First-principles data

DFT-PBEsol gives LiAu2 [Fd-3m] a min. optical phonon freq. at Γ (imag. as negative) of 33.68 cm^-1.
SevenNet-0 (machine-learned potential) gives VMoRh10 [Imm2] a min. optical phonon freq. at Γ (imag. as negative) of 90.05 cm^-1.